DFT results

| Compound | Space group | Case | Theory | Remark | Result |
|---|---|---|---|---|---|
| H* on Al-terminated Al$_3$Ti(110) with N(CH$_3$)$_2$* preadsorbed at a coverage of 3.6 nm⁻² | - | A = 1.4 nm² | r2SCAN+rVV10//rev-vdW-DF2 | the same calculation in rev-vdW-DF2 missed its lab check on clean surfaces | formation energy (against H2(g)) -0.40 eV; change in adsorption energy from the clean surface (positive if weaker) -0.22 eV |
| Al(CH3CH(CH2)CH3)2 adsorbed on Al/Cu-terminated θ-CuAl2(101) | - | - | optB88-vdW//rev-vdW-DF2 | the same calculation in rev-vdW-DF2 missed its lab check | formation energy (against Al(s), CH4(g) and H2(g)) 3.76 eV |
| Hf(N(CH3)2)2(NH2)Cp adsorbed on Hf/N-terminated HfN(100) | - | - | RPBE//rev-vdW-DF2 | the same calculation in rev-vdW-DF2 missed its lab check | formation energy (against Hf(s), CH4(g), NH3(g) and H2(g)) 8.41 eV |
| oxygen vacancy (V_O) close to the interface between amorphous La$_2$O$_3$ and amorphous SiO$_2$ | - | 2.2 Å into the a-La$_2$O$_3$ layer from interface 2, bonded to 4 La, E$_F$ at E$_V$(a-La$_2$O$_3$), reference: O$_2$ molecules | HISS | one site in one model; a nearby site is lower; a lower state of another sort isn't counted; not checked against measurements | formation energy (charge +1) 2.15 eV |
| adsorbed CH$_2$OH on Mo(321) with preadsorbed I at 6.3 atoms/nm² | - | A = 1.11 nm² | rev-vdW-DF2 | this method missed its lab check on clean surfaces | formation energy (against CH4(g), H2O(g) and H2(g)) 1.07 eV; change in adsorption energy from the clean surface (positive if weaker) 0.77 eV |
| a P vacancy near the interface of HfO2 on In-terminated InP(001) | - | 8.0 Å into the InP from interface 1, the upper cation-terminated (001) face of InP against HfO2, at a site bonded to 4 In, Fermi level at the VBM of InP, against black P | HISS | one site in one model; not checked against measurements | formation energy (charge 0) 3.38 eV; formation energy (charge -1) 4.60 eV |
| Ga on Si's site near the interface of Si3N4 on the polar faces of GaN | - | 5.6 Å into the amorphous Si3N4 from interface 1, the Ga face, (0001), of GaN against Si3N4, at a site bonded to 4 N, Fermi level at the VBM of GaN, against α-Ga and Si | HISS | one site in one model; a hybrid's energy for a metal is a doubtful reference; not checked against measurements | formation energy (charge 0) 1.71 eV; formation energy (charge -1) 3.71 eV |
| atomic N adsorbed on Al/Co-terminated CoAl(110) precovered with 4.4 N per nm² | - | A = 0.91 nm² | rev-vdW-DF2 | this method missed its lab check on clean surfaces; the program warned about an electronic state; the layer rearranges into a higher form than its reference, and a lower one may exist | formation energy (against NH3(g) and H2(g)) 0.73 eV; change in adsorption energy from the clean surface (positive if weaker) 0.68 eV |
| orthorhombic zirconium disilicide (ZrSi$_2$) | Cmcm, orthorhombic | neutral Si-site vacancy (VSi) | PBEsol on r2SCAN geometries | not checked against measurements | formation energy (against bulk Si) 1.18 eV |
| interstitial carbon near the interface between Si$_4$O$_5$N$_2$ and Si(001) | - | 0.7 Å into the Si from interface 2, bonded to 1 H + 3 Si at charge +2, bonded to 3 Si at charge -2, Fermi level at the VBM of Si, against graphite | HSE06 | one site in one model; not checked against measurements | formation energy (charge 0) 2.18 eV |
| Ag_i point defect near the interface of a-Al$_2$O$_3$ on a-InGaZn$_4$O$_7$ | - | 0.1 Å into the amorphous InGaZn4O7 from interface 1, bonded to 4 O at charge +3, bonded to 4 O + 1 Zn at charge +1, Fermi level at the VBM of amorphous InGaZn4O7, against fcc Ag | r²SCAN | one site in one model; includes a wider rearrangement of the stack; the defect moves or rebonds away from this site; not checked against measurements | formation energy (charge +1) 0.37 eV |
| interstitial oxygen in amorphous gallium zinc oxide (Ga:Zn = 1:2) | - | at a site where it rests at charge 0 as a peroxide ion, with O bonded to Zn at 1.97 Å, Ga at 2.21 Å, Zn at 2.24 Å, and O bonded to Zn at 1.93 Å, Zn at 2.00 Å, Fermi level at the conduction band minimum, against ½O2 | HSE06 | a learned potential made the glass; not checked against measurements, and a related check on crystals missed; one site in one model; includes a lasting rearrangement of the glass | formation energy (charge -2) -2.08 eV |
| interstitial O near the interface of amorphous HfO2 on amorphous In2O3 | - | 0.3 Å into the amorphous HfO2 from interface 2, bonded to 1 Hf + 2 O at charge +2, bonded to 3 Hf at charge -2, Fermi level at the VBM of amorphous In2O3, against O2 molecules | HSE06 | one site in one model; not checked against measurements | formation energy (charge +2) -0.72 eV; formation energy (charge +1) 0.32 eV; formation energy (charge 0) 0.64 eV |
| OOH adsorbed on the (0001) surface of Ru precovered with 1.9 chd per nm² | - | 1.59 nm² cell, chd: 1,3-cyclohexadiene | RPBE//rev-vdW-DF2 | the same calculation in rev-vdW-DF2 missed its lab check on clean surfaces; an adsorbed state may be short-lived | formation energy (against H2O(g) and H2(g)) 3.39 eV |
| atomic N coadsorbed with 7.8 preadsorbed CO per nm² on Ir(111) | - | A = 1.03 nm² | r2SCAN+rVV10//rev-vdW-DF2 | the same calculation in rev-vdW-DF2 missed its lab check on clean surfaces | formation energy (against NH3(g) and H2(g)) 0.92 eV; change in adsorption energy from the clean surface (positive if weaker) 0.40 eV |
| interstitial hydrogen near the interface between HfO$_2$ and Ge(001) | - | 0.1 Å into the Ge from interface 2, the lower (001) face of Ge against HfO2, bonded to 1 O at charge +1, bonded to 1 O at charge -1, Fermi level at the VBM of Ge, against H2 molecules | HSE06 | one site in one model; includes a wider rearrangement of the stack; its depth differs with its charge; not checked against measurements | formation energy (charge +1) -2.17 eV |
| interstitial H in a non-crystalline In-Sn-Zn mixed oxide (In:Sn:Zn = 1:1:1 by moles of metal) | - | mean over sites, E$_F$ = E$_{CBM}$, vs. ½H$_2$ | HSE06 (relaxed in HSE06) | a learned potential made the glass; not checked against measurements; some of its traps are shallow in r2SCAN, and may ionise in a larger cell | formation energy (charge -1) 0.74 eV |
| interstitial H near the interface of Al2O3 on cation-terminated In0.5Ga0.5As(001) | - | 4.3 Å into the In0.5Ga0.5As from interface 1, the upper cation-terminated (001) face of In0.5Ga0.5As against Al2O3, bonded to 1 As at charge +1, bonded to 1 Ga at charge -1, Fermi level at the VBM of In0.5Ga0.5As, against H2 molecules | r²SCAN | one site in one model; its depth differs with its charge; not checked against measurements | formation energy (charge +1) 0.82 eV |
| CCHCH2CHCCHCHCO adsorbed on Pt(111) | - | - | optB88-vdW//rev-vdW-DF2 | the same calculation in rev-vdW-DF2 missed its lab check | formation energy (against CH4(g), H2O(g) and H2(g)) 7.90 eV |
| interstitial Cl in amorphous In-Ga-Zn oxide (In:Ga:Zn = 5:1:3) | - | at a site where it rests at charge -1 as a chloride ion, with Cl bonded to Zn at 2.32 Å, In at 2.64 Å, Zn at 2.69 Å, Zn at 2.76 Å, Fermi level at the conduction band minimum, against ½Cl2 | HISS | a learned potential made the glass; not checked against measurements; one site in one model; includes a lasting rearrangement of the glass | formation energy (charge -1) -1.88 eV |
| C on Si's site near the interface of SiO2 on 4H-SiC(1-100) | - | 0.3 Å into the amorphous SiO2 from interface 1, at a site bonded to 1 C + 3 O, Fermi level at the VBM of 4H-SiC, against graphite and Si | r²SCAN | one site in one model; involves a charge that breaks a bond of the interface's own; not checked against measurements | formation energy (charge -1) 8.61 eV |
| Zr(N(CH3)2) adsorbed on Al-terminated D023-ZrAl3(110) | - | - | RPBE//rev-vdW-DF2 | the same calculation in rev-vdW-DF2 missed its lab check | formation energy (against Zr(s), CH4(g), NH3(g) and H2(g)) 1.37 eV |
| adsorbed SiHCl$_2$ on Si-terminated NiSi$_2$(111) carrying 15.6 pre-adsorbed Ni per nm² | - | A = 1.15 nm² | RPBE//rev-vdW-DF2 | the same calculation in rev-vdW-DF2 missed its lab check on clean surfaces | formation energy (against HCl(g), SiH4(g) and H2(g)) -2.21 eV; change in adsorption energy from the clean surface (positive if weaker) -0.57 eV |
| Ni(CH$_2$CHCH$_2$)(CH$_2$CHCH) on the Ni/Si-terminated NiSi(010) surface (b < a < c setting) | - | - | rev-vdW-DF2 | this method missed its lab check | formation energy (against Ni(s), CH4(g) and H2(g)) 4.31 eV |